DFT results

## Ir2Rh2CoCa2B4 [Fmmm], 193Ir Mössbauer spectroscopy
r2SCAN meta-GGA results
isomer shift at Ir nuclei with respect to a metallic Ir absorber: 0.03 mm/s

## HgPdPr [P-62m]
r2SCAN meta-GGA results
unscreened plasma energy of the conduction electrons: 3.48 eV
minimum Drude plasma frequency over polarization directions: 2.99 eV
energy of the lowest-lying plasmon: 7.02 eV
localised surface plasmon Q factor (−ε1/ε2) for 633 nm light: 0.09
αs (opaque sample): 41 %
fraction of daylight transmitted by a 10-nm-thick film: 31 %

## C18H15Cl2NO3 [P-1]
HSE06 hybrid DFT results
calculated direct band gap: 3.44 eV
calculated E_gap with SO coupling: 3.27 eV

## trimagnesium diarsenide [Ia-3]
r2SCAN meta-GGA results
average Bader volume of Mg: 7.1 Å³
average Bader volume of As: 48.4 Å³

## Au3Ba3P2 [Cmcm]
r²SCAN+rVV10 results
formation energy per atom: -0.93 eV/atom

## YPt2Sn [P63/mmc]
r2SCAN meta-GGA results
unscreened plasma energy of the conduction electrons: 4.79 eV
minimum Drude plasma frequency over polarization directions: 3.13 eV
energy of the lowest-lying plasmon: 13.33 eV
localised surface plasmon Q factor (−ε1/ε2) for 633 nm light: 0.29
αs (opaque sample): 43 %
fraction of daylight transmitted by a 10-nm-thick film: 44 %

## Au2ThSi2 [I4/mmm]
r2SCAN meta-GGA results
mean net atomic charge of Th from Bader analysis: 1.91 e
mean net atomic charge of Au from Bader analysis: -0.96 e
mean net atomic charge of Si from Bader analysis: 0.01 e

## CdCs2H2Br6 [C2/m]
r²SCAN+rVV10 results
energy above hull (E_hull): 54 meV/atom
cohesive energy: 2.61 eV/atom
D_calc: 4.28 g/cm³